DFT results

With DFT-r2SCAN, we obtain for Ti3Au2Zn4 [C2/m, monoclinic] a sizes of spin moments (with spin-orbit coupling, Ti) of 0.75 μB. With DFT-r2SCAN, we obtain for Mg3Ag2Zn5 [P-1] a resistivity times mean free path along worst axis of 19.7 ×10⁻¹⁶ Ω m². With DFT-r2SCAN, we obtain for LaPdAuGa2 [P4/nmm, tetragonal] an interband ε2 (3 eV) of 7.6 and an interband ε2 (5 eV) of 6.4. With DFT-r2SCAN, we obtain for Rb3YF6 [I4/mmm, tetragonal] a mean Bader basin volume (Rb) of 30.0 Å³, a mean Bader basin volume (Y) of 12.2 Å³ and a mean Bader basin volume (F) of 19.7 Å³. Calculations on La2AgCuO2S2 [P-4m2, tetragonal] with DFT-r2SCAN yield a formation energy of -2.2 eV per atom. With r2SCAN+U+rVV10, we obtain for WCl4 [P-1, triclinic] an electron density of states mass of 7.3 m_e, an effective density of conduction states at 300 K of 5e+20 per cm³, a distance to the next conduction band of its spin of 0.11 eV, a hole mass of 10 m_e, a hole density of states mass of 10 m_e and an effective density of valence states at 300 K of 7.9e+20 per cm³. With DFT-r2SCAN, we obtain for CaLa4Si3O13 [P63, hexagonal] a mean Bader charge (Ca) of 1.64 e, a mean Bader charge (La) of 2.22 e, a mean Bader charge (Si) of 3.30 e and a mean Bader charge (O) of -1.57 e. With DFT-HSE06, we obtain for PtCuSb [Cmce, orthorhombic] a calculated band gap with spin-orbit coupling of 0.00 eV. Calculations on CsKTlSb [Amm2, orthorhombic] with r2SCAN+rVV10 yield an energy above hull of 53 meV/atom, a cohesive energy of 2.14 eV/atom, a density of 4.71 g/cm³ and a formation energy with spin-orbit coupling of -0.451 eV/atom. With DFT-r2SCAN, we obtain for K3Sc3SnS8 [R-3m, rhombohedral] a nearest neighbours (Sn–S) of 2.59 Å, a nearest neighbours (Sc–S) of 2.60 Å and a nearest neighbours (K–S) of 3.16 Å. Calculations on Sc2CrB6 [Pbam] with DFT-r2SCAN yield a field gradient Vzz (Cr) of -2.91 ×10²¹ V/m², a field gradient's asymmetry (Cr) of 0.64, a quadrupole coupling size (Cr) of 10.5 MHz and a highest NQR line (Cr) of 5.62 MHz. With DFT-r2SCAN, we obtain for Pd8Al2Sb [Imm2, orthorhombic] an absorption of a small sphere in water (400 to 700 nm) of 20 μm²/μm³ and an absorption of a small sphere in water (700 to 1350 nm) of 6.2 μm²/μm³. With r2SCAN+rVV10, we obtain for Fr2HgTe2 [C2/m, monoclinic] an electron density of states mass of 0.32 m_e, an effective density of conduction states at 300 K of 4.5e+18 per cm³, a distance to the next conduction band of 1.31 eV, a hole mass of 1.3 m_e, a hole density of states mass of 2.0 m_e and an effective density of valence states at 300 K of 7e+19 per cm³. Calculations on hilgardite-type Eu2B5O9Br with DFT-r2SCAN yield an energy above hull of 0.0 meV/atom, a cohesive energy of 6.45 eV/atom and a density of 4.55 g/cm³. As measured, it has a density of 4.53 g/cm³ (single crystal, measured density). Calculations on BaAu8Bi3 [P3m1, trigonal] with DFT-r2SCAN yield a colour CIELAB (L*) of 82, a colour CIELAB (a*) of 1, a colour CIELAB (b*) of 2 and a colour CIELAB (C*) of 2. Calculations on Tl2CuCoO4 [Fddd, orthorhombic] with DFT-HSE06 yield a calculated band gap of 1.6 eV.